DFT results

We ran CCSD(T)//ωB97X-D3(BJ) on the gas-phase dissociative electron attachment e⁻ + AlMe2(PH3) → AlMe2⁻ + PH3 (remark: not checked against measurements) and found that its thermochemical onset at 0 K is -0.59 eV.
We ran DFT (r2SCAN) on antipolar orthorhombic (Pbca) ZrO2 with Te on 12.5% of the cation sites (stress-free, one quasi-random Zr28Te4O64 cell) (remark: not checked against measurements) and found that its relative energy with respect to the ferroelectric Pca2_1 phase is 15.0 meV per formula unit.
When a shorted metal-ferroelectric-metal structure of Pca2_1 Hf₀.₅Zr₀.₅O₂(111) with Ru(0001) as top and bottom electrodes (6 cation planes thick, ordered alloy, hcp Ru strained to fit the film, abrupt single-domain model, polarization counted from cubic fluorite, with 1 O removed for each outermost cation at its top interface, at the bottom electrode) is calculated with PBEsol on r2SCAN+rVV10 geometries (remark: the same calculation in r2SCAN+rVV10 missed its lab check; includes any change in the interface's bonding), the electron barrier change ΔΦ_n upon polarization switching (away from the electrode minus toward it) is -0.23 eV.
We ran r2SCAN+rVV10 on hexafluorobutadiene adsorbed on bare Mo(110) (adsorbed without dissociation, 0.89/nm²) (remark: this method missed its lab check; at best metastable, as a reacted form is lower in r2SCAN+rVV10) and found that its adsorption energy (negative if bound) is -3.27 eV.